BiSbSeTe2 (P2/m) by PET-OMat-S+D3(BJ) (machine-learned potential) => G_VRH 16.47 GPa, Young's modulus E in the Hill approximation 42.54 GPa, polycrystalline Poisson's ratio ν (Hill average) 0.292
ZrTi3N4O2 (Amm2) by MACE-MPA-0 (machine-learned potential) => G_VRH 34.49 GPa, Young's modulus E in the Hill approximation 95.78 GPa, maximum zone-centre vibrational frequency of the computational cell 775.0 cm^-1, Zr2N2O–Ti2N2O mixing energy (I4/mmm endmembers as reference) 6.923 meV atom⁻¹, polycrystalline Poisson's ratio ν (Hill average) 0.389, speed of sound (longitudinal, polycrystalline) 7.359 km/s
Sc2PdGa3 (P3m1) by PET-MAD-S 1.6 (machine-learned potential) => G_VRH 45.93 GPa, Young's modulus E in the Hill approximation 117.6 GPa, C11 160.0 GPa, C12 87.04 GPa, C13 50.70 GPa, C33 122.7 GPa
TiHfCAs (P63mc) by PET-MAD-S 1.6 (machine-learned potential) => G_VRH 127.9 GPa, Young's modulus E in the Hill approximation 302.6 GPa, C11 293.0 GPa, C12 74.25 GPa, C13 89.79 GPa, C33 345.0 GPa
ZrCuSi (P-6m2) by SevenNet-0 (machine-learned potential) => G_VRH 44.68 GPa, Young's modulus E in the Hill approximation 119.7 GPa, C11 204.9 GPa, C12 99.10 GPa, C13 102.8 GPa, C33 129.5 GPa
Ti5HfSb2 (P-4m2) by PET-OMat-S (machine-learned potential) => G_VRH 26.51 GPa, Young's modulus E in the Hill approximation 73.43 GPa, C11 185.8 GPa, C12 69.00 GPa, C13 68.36 GPa, C33 173.3 GPa
ZrZnCoAl (F-43m) by PET-OMat-S (machine-learned potential) => G_VRH 44.35 GPa, Young's modulus E in the Hill approximation 119.8 GPa, C11 168.9 GPa, C12 116.1 GPa, C44 62.79 GPa, polycrystalline Poisson's ratio ν (Hill average) 0.351
KLiZnSe2 (I-4m2) by PET-OMAD-S (machine-learned potential) => G_VRH 15.41 GPa, Young's modulus E in the Hill approximation 39.02 GPa, C11 70.93 GPa, C12 8.50 GPa, C13 13.00 GPa, C33 43.67 GPa
SrO (P63/mmc) by r²SCAN => G_VRH 49.12 GPa, Young's modulus E in the Hill approximation 124.7 GPa, C11 155.8 GPa, C12 68.07 GPa, C13 32.65 GPa [lab value: SrO (Fm-3m): shear modulus 58.7 GPa (300 K, Hill average of single-crystal elastic constants), Young's modulus 146.9 GPa (240 K, Hill average of single-crystal elastic constants)]
Sr2Au2GeSi (P4mm) by PET-OMat-S (machine-learned potential) => G_VRH 21.10 GPa, Young's modulus E in the Hill approximation 54.39 GPa, C11 72.90 GPa, C12 16.17 GPa, C13 36.55 GPa, C33 64.25 GPa
CdGaAlSSe3 (P1) by SevenNet-0 (machine-learned potential) => G_VRH 16.41 GPa, Young's modulus E in the Hill approximation 41.70 GPa, polycrystalline Poisson's ratio ν (Hill average) 0.271, speed of sound (longitudinal, polycrystalline) 3.462 km/s, polycrystalline transverse sound velocity 1.942 km/s, Debye characteristic temperature from elastic data 217.0 K
In5N2As2Sb (R3m) by PET-OMAD-S (machine-learned potential) => G_VRH 18.56 GPa, Young's modulus E in the Hill approximation 50.61 GPa, C11 85.20 GPa, C12 48.43 GPa, C13 43.33 GPa, C33 121.8 GPa
Ag2Au2Al (C2/m) by EAM (force field) => G_VRH 31.15 GPa, Young's modulus E in the Hill approximation 86.39 GPa, maximum zone-centre vibrational frequency of the computational cell 240.2 cm^-1, polycrystalline Poisson's ratio ν (Hill average) 0.387, speed of sound (longitudinal, polycrystalline) 3.661 km/s, polycrystalline transverse sound velocity 1.573 km/s
CsY2TlTe4 (P-6m2) by MACE-MPA-0 (machine-learned potential) => G_VRH 14.80 GPa, Young's modulus E in the Hill approximation 37.63 GPa, C11 46.27 GPa, C12 17.54 GPa, C13 17.04 GPa, C33 51.46 GPa
LiMgPdSn-type TiFeCoAl by r²SCAN => G_VRH 148.7 GPa, Young's modulus E in the Hill approximation 359.9 GPa, C11 406.4 GPa, C12 107.7 GPa, C44 148.2 GPa
BaIn2 (P6/mmm) by PET-OMat-S (machine-learned potential) => G_VRH 12.90 GPa, Young's modulus E in the Hill approximation 33.32 GPa, C11 58.30 GPa, C12 19.46 GPa, C13 23.28 GPa, C33 23.11 GPa